Relaxed structures from a DFT study of Zn on Si's site at the 90° Shockley partial in Si (Fd-3m)

They can include metastable forms and reference structures, such as a clean host or a free molecule. Learned potentials proposed many of the starting structures, and made any amorphous part.

The defect in the dipole's cell (Si575Zn), relaxed in r2SCAN:
576
Lattice="18.8602 -18.9094 0.0129 21.0645 18.9094 -0.0214 0 0 15.3992" pbc="T T T"
Si 19.638 -16.151 0.02
Si 21.827 -15.352 0.02
Si 15.074 -12.991 0.016
Si 21.738 -12.994 0.013
Si 17.295 -12.199 0.017
Si 23.923 -12.168 0.011
Si 10.551 -9.858 0.018
Si 17.268 -9.834 0.011
Si 23.901 -9.826 0.006
Si 19.494 -9.051 0.009
Si 19.532 -6.69 0.005
Si 8.257 -5.882 0.011
Si 15.078 -5.895 0.002
Si 28.349 -5.948 0.028
Si 34.787 -3.633 -0.006
Si 15.18 -3.53 -0.001
Si 3.669 -2.759 0.021
Si 17.749 -0.406 0.008
Si 1.076 0.395 0.033
Si 20.264 2.748 0.001
Si 34.017 2.713 0.019
Si 7.338 2.783 0.002
Si 13.746 2.89 0.015
Si 22.513 3.545 -0.001
Si 15.955 3.604 0.005
Si 36.226 3.553 0.009
Si 29.362 5.843 0.024
Si 16.013 5.94 0.01
Si 22.617 5.904 0.002
Si 18.223 6.71 0.003
Si 24.86 6.683 0.003
Si 31.611 6.652 0.001
Si 11.643 9.04 -0.001
Si 18.242 9.057 0.008
Si 24.889 9.05 0.003
Si 13.841 9.825 0.03
Si 27.125 9.833 0.015
Si 20.449 9.85 0
Si 20.412 12.206 0
Si 27.099 12.208 0.003
Si 16.008 12.94 -0.004
Si 22.621 12.996 -0.003
Si 22.523 15.354 -0.005
Si 18.087 16.135 -0.007
Si 28.422 -3.599 0.069
Si 3.342 -0.4 0.083
Si 7.628 0.422 0.072
Si 29.332 3.448 0.052
Si 13.813 12.161 0.061
Si 30.625 -2.849 0.216
Si 13.353 0.608 0.261
Si 31.145 -0.596 0.68
Si 11.139 0.61 1.253
Si 33.346 -0.6 1.676
Si 11.725 -3.424 1.804
Si 23.329 0.385 1.849
Si 10.58 2.86 1.76
Si 16.323 -16.144 1.946
Si 18.524 -15.345 1.947
Si 18.424 -12.988 1.939
Si 25.024 -12.965 1.922
Si 13.899 -12.25 1.939
Si 20.632 -12.199 1.936
Si 13.897 -9.858 1.93
Si 20.601 -9.843 1.931
Si 27.188 -9.828 1.906
Si 16.138 -9.06 1.938
Si 29.407 -9.106 1.93
Si 9.431 -9.036 1.944
Si 22.81 -9.046 1.931
Si 29.403 -6.786 1.943
Si 16.176 -6.684 1.937
Si 22.842 -6.695 1.927
Si 9.436 -6.633 1.931
Si 18.425 -5.906 1.93
Si 25.058 -5.916 1.92
Si 11.691 -5.822 1.868
Si 25.16 -3.563 1.907
Si 18.546 -3.543 1.923
Si 20.808 -2.754 1.901
Si 14.065 -2.703 1.903
Si 21.059 -0.401 1.903
Si 27.621 -0.416 1.873
Si 37.707 0.404 1.922
Si 23.626 2.739 1.909
Si 4.073 2.757 1.935
Si 16.969 2.756 1.935
Si 32.734 3.393 1.935
Si 19.196 3.547 1.929
Si 25.915 3.501 1.911
Si 6.226 3.602 1.905
Si 12.715 3.72 1.924
Si 32.722 5.808 1.922
Si 19.295 5.903 1.929
Si 25.987 5.878 1.919
Si 12.737 6.025 1.936
Si 14.948 6.738 1.937
Si 21.519 6.699 1.926
Si 8.343 6.759 1.862
Si 28.265 9.037 1.939
Si 14.948 9.067 1.95
Si 21.549 9.06 1.928
Si 17.147 9.847 1.934
Si 23.774 9.852 1.925
Si 17.107 12.191 1.935
Si 23.746 12.215 1.926
Si 19.299 12.988 1.928
Si 25.972 13.01 1.928
Si 19.196 15.338 1.922
Si 21.383 16.143 1.92
Si 21.076 18.502 1.931
Si 31.592 -6.013 2.034
Si 4.823 -3.534 1.952
Si 33.757 -2.89 1.95
Si 27.368 -2.774 1.962
Si 7.051 -2.708 1.958
Si 14.536 -0.376 2.006
Si 4.474 0.41 2.003
Si 16.754 0.401 1.956
Si 30.385 2.657 2.034
Si 28.249 6.639 1.962
Si 31.593 -3.689 2.137
Si 6.788 -0.343 2.108
Si 29.813 0.351 2.332
Si 11.238 -0.346 3.462
Si 34.252 0.341 3.691
Si 9.469 3.676 3.695
Si 26.091 -9.076 3.837
Si 12.779 -9.028 3.846
Si 26.096 -6.748 3.846
Si 12.798 -6.629 3.823
Si 21.752 -5.907 3.848
Si 28.34 -3.736 3.843
Si 21.859 -3.552 3.835
Si 24.082 -2.758 3.824
Si 10.662 -2.651 3.753
Si 24.301 -0.403 3.813
Si 36.562 -0.415 3.793
Si 26.516 0.38 3.763
Si 20.276 2.747 3.849
Si 33.986 2.708 3.833
Si 13.69 2.774 3.828
Si 22.526 3.54 3.837
Si 36.21 3.534 3.84
Si 22.628 5.906 3.844
Si 9.45 6 3.764
Si 24.871 6.695 3.838
Si 24.905 9.069 3.844
Si 27.142 12.257 3.848
Si 22.5 15.341 3.849
Si 19.645 -16.148 3.872
Si 21.831 -15.345 3.871
Si 15.065 -13.009 3.859
Si 21.734 -12.995 3.862
Si 17.289 -12.213 3.861
Si 23.927 -12.199 3.856
Si 10.549 -9.865 3.864
Si 23.892 -9.856 3.853
Si 17.266 -9.848 3.857
Si 19.491 -9.061 3.855
Si 19.528 -6.701 3.852
Si 28.309 -6.045 3.859
Si 15.062 -5.869 3.86
Si 8.321 -5.801 3.864
Si 34.815 -3.612 3.901
Si 15.142 -3.493 3.862
Si 8.309 -3.388 3.854
Si 3.641 -2.768 3.869
Si 17.441 -2.743 3.852
Si 3.329 -0.407 3.874
Si 17.733 -0.394 3.916
Si 1.098 0.403 3.852
Si 13.437 0.418 3.9
Si 20.004 0.394 3.863
Si 26.986 2.709 3.869
Si 7.295 2.887 3.856
Si 15.905 3.553 3.857
Si 29.356 5.831 3.916
Si 15.992 5.906 3.862
Si 31.609 6.64 3.856
Si 18.207 6.689 3.854
Si 11.642 6.765 3.854
Si 18.231 9.04 3.856
Si 11.636 9.085 3.864
Si 13.853 9.813 3.886
Si 20.438 9.839 3.855
Si 27.146 9.867 3.855
Si 13.835 12.135 3.924
Si 20.401 12.196 3.855
Si 16.012 12.955 3.874
Si 22.609 12.986 3.851
Si 18.103 16.147 3.852
Si 29.323 3.432 3.98
Si 30.466 -2.868 4.054
Si 7.702 0.597 4.123
Si 29.906 -0.613 4.535
Si 9.908 0.6 5.122
Si 27.69 -0.605 5.511
Si 10.447 2.843 5.627
Si 11.718 -3.434 5.737
Si 27.294 -2.891 5.717
Si 33.406 -0.428 5.723
Si 37.69 0.394 5.714
Si 8.356 6.74 5.713
Si 21.095 18.509 5.749
Si 16.297 -16.155 5.791
Si 18.505 -15.358 5.794
Si 18.412 -12.999 5.79
Si 25.022 -12.951 5.795
Si 13.941 -12.203 5.784
Si 20.622 -12.211 5.787
Si 20.589 -9.855 5.783
Si 13.918 -9.827 5.77
Si 27.193 -9.836 5.758
Si 22.797 -9.064 5.776
Si 29.397 -9.071 5.797
Si 9.43 -9.042 5.789
Si 16.154 -9.046 5.78
Si 16.188 -6.68 5.775
Si 22.82 -6.718 5.775
Si 29.389 -6.747 5.813
Si 9.435 -6.642 5.785
Si 18.433 -5.905 5.776
Si 25.03 -5.948 5.768
Si 11.685 -5.83 5.762
Si 4.81 -3.552 5.783
Si 25.091 -3.611 5.753
Si 18.542 -3.547 5.771
Si 20.791 -2.751 5.765
Si 33.691 -2.792 5.801
Si 7.023 -2.711 5.771
Si 14.031 -2.698 5.814
Si 21.073 -0.401 5.782
Si 4.315 0.405 5.824
Si 16.599 0.405 5.842
Si 23.311 0.404 5.764
Si 16.959 2.748 5.783
Si 4.077 2.769 5.783
Si 23.603 2.756 5.773
Si 19.194 3.537 5.773
Si 25.87 3.549 5.766
Si 32.858 3.512 5.79
Si 6.235 3.624 5.8
Si 12.661 3.574 5.753
Si 12.704 5.917 5.761
Si 19.295 5.897 5.777
Si 25.969 5.91 5.771
Si 32.785 5.886 5.776
Si 14.913 6.694 5.788
Si 21.522 6.688 5.772
Si 28.227 6.676 5.808
Si 14.929 9.035 5.81
Si 21.551 9.049 5.776
Si 28.257 9.059 5.786
Si 17.136 9.817 5.784
Si 23.775 9.837 5.774
Si 17.106 12.159 5.788
Si 23.743 12.201 5.772
Si 19.292 12.987 5.781
Si 25.966 12.995 5.772
Si 19.189 15.344 5.788
Si 21.382 16.145 5.78
Si 31.591 -6.004 5.858
Si 31.57 -3.682 5.929
Si 6.524 -0.378 5.884
Si 14.276 -0.338 5.945
Si 30.634 2.688 5.889
Si 31.224 0.379 6.179
Si 9.815 -0.377 7.309
Si 26.776 0.37 7.513
Si 10.411 -2.684 7.595
Si 24.465 -0.409 7.628
Si 34.506 0.369 7.614
Si 27.023 2.721 7.646
Si 9.465 3.665 7.585
Si 9.441 5.985 7.638
Si 19.638 -16.151 7.72
Si 21.826 -15.352 7.719
Si 15.071 -12.994 7.715
Si 21.737 -12.995 7.712
Si 17.293 -12.202 7.716
Si 23.922 -12.168 7.71
Si 10.551 -9.857 7.716
Si 17.265 -9.836 7.711
Si 23.899 -9.826 7.704
Si 19.491 -9.053 7.708
Si 12.789 -9.048 7.697
Si 26.105 -9.046 7.682
Si 12.82 -6.663 7.674
Si 19.527 -6.692 7.707
Si 26.128 -6.705 7.693
Si 8.258 -5.882 7.71
Si 15.079 -5.895 7.703
Si 21.756 -5.904 7.703
Si 28.334 -5.925 7.732
Si 28.36 -3.576 7.665
Si 34.751 -3.633 7.723
Si 8.185 -3.51 7.698
Si 15.182 -3.53 7.702
Si 21.863 -3.545 7.693
Si 3.67 -2.759 7.723
Si 17.459 -2.757 7.702
Si 24.097 -2.756 7.68
Si 17.75 -0.407 7.71
Si 36.714 -0.41 7.672
Si 1.076 0.395 7.734
Si 19.989 0.396 7.691
Si 20.265 2.747 7.703
Si 34.013 2.708 7.719
Si 7.339 2.783 7.7
Si 13.747 2.889 7.715
Si 22.515 3.543 7.702
Si 29.332 3.45 7.74
Si 36.222 3.55 7.707
Si 15.956 3.602 7.706
Si 29.363 5.844 7.719
Si 16.014 5.938 7.712
Si 22.618 5.903 7.702
Si 11.646 6.725 7.68
Si 18.224 6.709 7.704
Si 24.861 6.683 7.705
Si 31.611 6.653 7.699
Si 11.639 9.044 7.688
Si 24.89 9.049 7.704
Si 18.242 9.056 7.71
Si 13.836 9.827 7.736
Si 20.45 9.849 7.702
Si 27.126 9.832 7.715
Si 20.412 12.205 7.703
Si 27.1 12.207 7.703
Si 15.997 12.942 7.704
Si 22.622 12.995 7.699
Si 22.525 15.353 7.7
Si 18.062 16.133 7.714
Si 3.342 -0.4 7.783
Si 7.629 0.422 7.771
Si 13.8 12.163 7.782
Si 30.571 -2.85 7.882
Si 13.354 0.607 7.961
Si 31.128 -0.601 8.364
Si 11.139 0.611 8.952
Si 33.321 -0.602 9.375
Si 11.725 -3.424 9.505
Si 27.614 -0.392 9.541
Si 10.58 2.86 9.459
Si 16.321 -16.144 9.645
Si 18.522 -15.346 9.645
Si 18.423 -12.988 9.638
Si 25.02 -12.972 9.62
Si 13.9 -12.248 9.638
Si 20.631 -12.2 9.635
Si 13.898 -9.857 9.63
Si 20.601 -9.843 9.629
Si 27.181 -9.841 9.601
Si 16.139 -9.059 9.638
Si 29.397 -9.115 9.618
Si 9.432 -9.036 9.643
Si 22.81 -9.046 9.63
Si 29.363 -6.801 9.649
Si 16.177 -6.684 9.639
Si 22.852 -6.692 9.624
Si 9.436 -6.633 9.63
Si 18.426 -5.906 9.635
Si 25.07 -5.907 9.622
Si 11.691 -5.822 9.568
Si 18.542 -3.543 9.638
Si 25.185 -3.55 9.591
Si 20.8 -2.754 9.626
Si 14.066 -2.702 9.605
Si 27.394 -2.728 9.569
Si 21.063 -0.401 9.608
Si 23.335 0.387 9.557
Si 37.701 0.404 9.621
Si 23.629 2.738 9.614
Si 4.071 2.754 9.634
Si 16.97 2.754 9.635
Si 32.734 3.399 9.631
Si 19.197 3.545 9.63
Si 25.92 3.495 9.608
Si 6.224 3.597 9.603
Si 12.714 3.724 9.62
Si 32.724 5.812 9.621
Si 19.297 5.901 9.629
Si 25.99 5.872 9.619
Si 12.733 6.03 9.631
Si 8.339 6.75 9.557
Si 14.946 6.737 9.636
Si 21.521 6.698 9.627
Si 28.266 9.035 9.638
Si 21.551 9.058 9.629
Si 17.144 9.848 9.634
Si 23.776 9.849 9.627
Si 17.103 12.192 9.637
Si 23.749 12.213 9.626
Si 19.296 12.988 9.629
Si 25.974 13.01 9.628
Si 19.19 15.338 9.625
Si 21.379 16.142 9.622
Si 21.072 18.501 9.629
Si 31.546 -6.011 9.747
Si 4.828 -3.535 9.651
Si 33.653 -2.901 9.672
Si 7.054 -2.708 9.656
Si 14.537 -0.375 9.708
Si 4.475 0.409 9.702
Si 16.755 0.4 9.658
Si 30.387 2.67 9.725
Si 28.251 6.636 9.66
Si 14.945 9.066 9.652
Si 6.789 -0.343 9.807
Si 31.43 -3.687 9.873
Si 29.804 0.373 10.01
Si 11.237 -0.345 11.161
Zn 28.23 -3.819 11.407
Si 34.241 0.345 11.386
Si 9.468 3.675 11.394
Si 26.067 -9.119 11.532
Si 12.78 -9.027 11.546
Si 26.085 -6.809 11.534
Si 12.798 -6.628 11.524
Si 21.766 -5.906 11.549
Si 21.898 -3.552 11.545
Si 24.141 -2.768 11.529
Si 10.661 -2.65 11.453
Si 24.317 -0.411 11.517
Si 36.553 -0.413 11.491
Si 1.096 0.4 11.549
Si 26.531 0.368 11.459
Si 33.982 2.713 11.531
Si 13.687 2.778 11.526
Si 22.529 3.54 11.539
Si 36.209 3.536 11.539
Si 22.63 5.905 11.545
Si 9.448 5.999 11.462
Si 24.875 6.688 11.541
Si 24.908 9.064 11.545
Si 27.143 12.255 11.548
Si 22.611 12.986 11.549
Si 22.507 15.341 11.544
Si 18.075 16.147 11.543
Si 19.64 -16.153 11.571
Si 21.825 -15.354 11.57
Si 15.066 -13.006 11.559
Si 21.725 -13.007 11.561
Si 17.291 -12.212 11.561
Si 23.915 -12.22 11.555
Si 10.549 -9.864 11.563
Si 23.874 -9.884 11.55
Si 17.269 -9.846 11.557
Si 19.496 -9.06 11.555
Si 19.537 -6.699 11.552
Si 28.274 -6.092 11.579
Si 15.062 -5.869 11.561
Si 8.321 -5.802 11.564
Si 34.775 -3.613 11.592
Si 15.14 -3.492 11.566
Si 8.309 -3.388 11.554
Si 3.646 -2.768 11.566
Si 17.437 -2.743 11.561
Si 3.329 -0.409 11.572
Si 17.734 -0.394 11.618
Si 13.435 0.421 11.599
Si 20.007 0.395 11.565
Si 20.278 2.748 11.551
Si 26.992 2.701 11.571
Si 7.294 2.886 11.555
Si 15.903 3.552 11.556
Si 29.357 5.83 11.616
Si 15.991 5.905 11.56
Si 31.61 6.642 11.555
Si 18.206 6.688 11.552
Si 11.64 6.767 11.552
Si 18.231 9.039 11.554
Si 11.628 9.086 11.559
Si 13.843 9.816 11.583
Si 20.439 9.838 11.553
Si 27.148 9.864 11.555
Si 13.821 12.14 11.62
Si 20.404 12.195 11.552
Si 16 12.954 11.572
Si 29.327 3.432 11.68
Si 7.702 0.596 11.823
Si 30.349 -2.788 11.853
Si 29.914 -0.522 12.243
Si 9.907 0.601 12.823
Si 27.728 -0.578 13.221
Si 10.445 2.845 13.327
Si 25.244 -3.631 13.41
Si 11.714 -3.434 13.438
Si 33.411 -0.418 13.426
Si 37.69 0.397 13.409
Si 8.355 6.734 13.414
Si 21.094 18.509 13.445
Si 16.296 -16.153 13.489
Si 18.505 -15.357 13.494
Si 18.413 -12.997 13.49
Si 25.02 -12.955 13.495
Si 13.945 -12.198 13.484
Si 20.623 -12.21 13.487
Si 20.593 -9.853 13.484
Si 13.921 -9.824 13.47
Si 27.191 -9.844 13.457
Si 22.803 -9.065 13.475
Si 29.4 -9.089 13.508
Si 9.43 -9.043 13.49
Si 16.157 -9.044 13.48
Si 29.38 -6.776 13.502
Si 16.191 -6.678 13.474
Si 22.837 -6.715 13.474
Si 9.434 -6.643 13.486
Si 25.059 -5.962 13.458
Si 31.575 -6.002 13.55
Si 18.438 -5.904 13.475
Si 11.684 -5.83 13.462
Si 4.811 -3.552 13.482
Si 18.555 -3.546 13.471
Si 27.495 -2.883 13.484
Si 20.812 -2.753 13.463
Si 33.674 -2.782 13.495
Si 7.023 -2.711 13.471
Si 14.026 -2.697 13.514
Si 21.079 -0.402 13.483
Si 4.314 0.403 13.523
Si 16.597 0.406 13.541
Si 23.318 0.402 13.46
Si 16.958 2.749 13.482
Si 4.076 2.766 13.483
Si 23.606 2.754 13.474
Si 19.193 3.539 13.472
Si 25.878 3.534 13.473
Si 32.865 3.524 13.491
Si 6.234 3.621 13.5
Si 12.659 3.578 13.453
Si 12.701 5.922 13.462
Si 19.294 5.899 13.476
Si 25.973 5.9 13.476
Si 32.789 5.895 13.476
Si 14.912 6.694 13.485
Si 21.522 6.689 13.471
Si 28.229 6.673 13.509
Si 14.928 9.035 13.502
Si 21.551 9.05 13.474
Si 28.257 9.057 13.487
Si 17.136 9.816 13.479
Si 23.776 9.837 13.472
Si 17.108 12.158 13.479
Si 23.744 12.201 13.47
Si 19.293 12.987 13.475
Si 25.966 12.994 13.471
Si 19.193 15.344 13.468
Si 21.385 16.146 13.468
Si 31.536 -3.674 13.629
Si 6.524 -0.378 13.584
Si 14.273 -0.336 13.644
Si 30.642 2.707 13.599
Si 31.245 0.41 13.906
Si 9.813 -0.377 15.009
Si 26.779 0.348 15.231
Si 24.174 -2.767 15.343
Si 10.409 -2.684 15.295
Si 24.471 -0.414 15.324
Si 34.52 0.378 15.313
Si 9.464 3.666 15.288
Si 9.441 5.987 15.341
Si 12.789 -9.048 15.397
Si 26.109 -9.049 15.383
Si 12.82 -6.664 15.373
Si 26.136 -6.709 15.398
Si 21.765 -5.904 15.397
Si 8.182 -3.51 15.399
Si 21.912 -3.548 15.373
Si 17.457 -2.756 15.394
Si 36.724 -0.408 15.369
Si 19.988 0.398 15.385
Si 27.026 2.709 15.363
Si 11.648 6.722 15.389
